| Formula | Symmetry | System | Theory | Result |
|---|---|---|---|---|
| tetragonal scheelite lutetium niobate | - | -0.5% (001) biaxial strain | HSE12s | calculated band gap 5.66 eV |
| ZnAu$_2$SiS$_4$ | Pmn2$_1$ | -2.4% (001) biaxial strain | r2SCAN0 | calculated smallest direct gap 3.507 eV |